DFT results

Y4Mg3Tl in R-3m / the RPA on a reaction (on r²SCAN's orbitals) / energy given off on taking up H2 by the RPA: 2.26 eV per molecule
CaZr2Ir2 in I4/mmm / the RPA on a reaction (on r²SCAN's orbitals) / energy given off on taking up H2 by the RPA: 2.31 eV per molecule
Sc5Ni2Bi in I4/mcm / the RPA on a reaction (on r²SCAN's orbitals) / energy given off on taking up H2 by the RPA: 2.12 eV per molecule
omega-phase Zr / the RPA on a reaction (on r²SCAN's orbitals) / energy given off on taking up H2 by the RPA: 1.74 eV per molecule
Ti3MoRh in Cmcm / the RPA on a reaction (on r²SCAN's orbitals) / energy given off on taking up H2 by the RPA: 1.50 eV per molecule